According to DFT (r2SCAN), silicon-site gallium (site 3 of 3) in Pt3CoSc2Si4 in P-4m2 (1 of 16 replaced) has a ΔE_sub of 0.8 eV.
At the DFT (LDA) level, germanium-site indium in ordered Sn0.125Ge0.125Si0.75 in Amm2 (1 of 4 replaced) (remark: doubtful) shows a ΔE_sub of 0.8 eV.
According to vdW-DF2, selenium-site chlorine in AgYSSe in P2_1 (1 of 8 replaced) (remark: doubtful: it includes the strain energy of another functional's geometry) has a ΔE_sub of -0.1 eV.
At the SevenNet-l3i5 (machine-learned potential) level, V substituting for Mo (site 1 of 2) in gamma'-MoC in P63/mmc (1 in 16) shows a ΔE_sub of -0.2 eV.
According to DFT (LDA), Bi substituting for Te (site 2 of 3) in Zn2SeTe in Cm (1 in 9) (remark: doubtful: it includes the strain energy of another functional's geometry) has a ΔE_sub of 1.8 eV.
According to hybrid DFT (HSE06), vanadium-site chromium in MoV3Ta2 in R-3m (1 of 12 replaced) has a ΔE_sub of 1.1 eV.
At the r²SCAN+D3(BJ) level, tellurium-site nitrogen in V2Te in P4/nmm (1 of 8 replaced) shows a ΔE_sub of -1.5 eV.
According to r²SCAN+rVV10, sulfur-site chlorine (site 3 of 3) in AlTiLa3S7 in P6_3 (1 of 14 replaced) (remark: doubtful: it includes the strain energy of another functional's geometry) has a ΔE_sub of 0.0 eV.
At the DFT-PBEsol level, Ca substituting for Mn (5-fold site) in Mn3N2 in I4/mmm (1 in 24) shows a ΔE_sub of 0.1 eV.
At the r²SCAN+SOC level, calcium-site strontium in Ru2CaP2 in I4/mmm (1 of 5 replaced) shows a ΔE_sub of 0.2 eV.
At the optB86b-vdW level, Pt substituting for Rh (4-fold site) in YRh6Si4 in P-6m2 (1 in 18) (remark: doubtful: it includes the strain energy of another functional's geometry) shows a ΔE_sub of -0.1 eV.
According to r²SCAN+rVV10, titanium-site tin in LiNbO3-type TiZnO3 (1 of 8 replaced) has a ΔE_sub of 4.5 eV.
At the DFT-PBEsol level, iridium-site platinum (next to 4 Ir, 6 Ta and 2 W) in Ir4WTa3 in Pmmm (1 of 16 replaced) shows a ΔE_sub of -0.2 eV.
According to DFT (LDA), sulfur-site chlorine in La2BaS4 in I-42d (1 of 16 replaced) (remark: doubtful: it includes the strain energy of another functional's geometry) has a ΔE_sub of 0.3 eV.
At the hybrid DFT (HSE06) level, Si substituting for As (site 6 of 6) in Al7PAs6 in Cm (1 in 18) shows a ΔE_sub of 2.8 eV.
At the PET-OMat-S (machine-learned potential) level, indium-site gallium (next to 4 In and 8 Ti) in In3Ti5 in Cmmm (1 of 12 replaced) shows a ΔE_sub of -0.4 eV.
At the SevenNet-0 (machine-learned potential) level, tantalum-site palladium (site 1 of 2) in 4Hb-TaS2 (1 of 12 replaced) (remark: doubtful: it includes the strain energy of another functional's geometry) shows a ΔE_sub of 2.2 eV.
According to r²SCAN+rVV10, indium-site platinum (site 1 of 2) in bixbyite In2O3 (1 of 16 replaced) has a ΔE_sub of 4.2 eV.
According to r²SCAN+SOC, tin-site bismuth (next to 3 Ge and 1 Sn) in Sn5SiGe6 in P1 (1 of 10 replaced) (remark: doubtful: it includes the strain energy of another functional's geometry) has a ΔE_sub of 0.9 eV.
At the DFT (r2SCAN) level, chromium-site titanium in ZnCrZr2 in P4/mmm (1 of 8 replaced) (remark: doubtful) shows a ΔE_sub of -2.8 eV.
According to DFT-PBEsol, zinc-site bismuth in ilmenite-type ZnGeO3 (1 of 8 replaced) has a ΔE_sub of 3.4 eV.
At the SevenNet-l3i5 (machine-learned potential) level, silicon-site vanadium in AlB2-type YSi2 (1 of 24 replaced) shows a ΔE_sub of 0.1 eV.
At the DFT-PBEsol level, niobium-site tantalum (3-fold site) in Nb4Ba5LiO15 in R-3m (1 of 4 replaced) shows a ΔE_sub of -0.5 eV.
According to PET-OMat-S (machine-learned potential), calcium-site zirconium in Pd4Ca2Ge3Si in C222 (1 of 6 replaced) has a ΔE_sub of 0.7 eV.
According to DFT-PBEsol, scandium-site antimony (8-fold site) in Sc5Ge3 in P6_3/mcm (1 of 20 replaced) has a ΔE_sub of 2.0 eV.
According to SCAN+rVV10, arsenic-site sulfur in Al2InP2As in P6_3mc (1 of 8 replaced) (remark: doubtful: it includes the strain energy of another functional's geometry) has a ΔE_sub of -0.3 eV.
According to r²SCAN+rVV10, I substituting for S (site 3 of 3) in hexagonal Ga2S3 in P61 (1 in 18) has a ΔE_sub of 1.8 eV.
According to DFT (LDA), silicon-site rhenium in stishovite (SiO2) (1 of 16 replaced) (remark: doubtful: it includes the strain energy of another functional's geometry) has a ΔE_sub of 6.8 eV.
At the DFT (r2SCAN) level, tin-site cadmium in SnCu4Ag in F-43m (1 of 4 replaced) shows a ΔE_sub of 0.0 eV.
According to MACE-MPA-0 (machine-learned potential), cobalt-site antimony in fluorite-type CoSi2 in Fm-3m (1 of 8 replaced) has a ΔE_sub of 4.6 eV.
According to BEEF-vdW, vanadium-site manganese in ordered VCl1.5Br1.5 in P-62m (1 of 6 replaced) (remark: doubtful: it includes the strain energy of another functional's geometry) has a ΔE_sub of 1.0 eV.
At the DFT (r2SCAN) level, carbon-site selenium (site 3 of 3) in AgC4N3 in Cm (1 of 16 replaced) (remark: doubtful: it includes the strain energy of another functional's geometry) shows a ΔE_sub of 2.1 eV.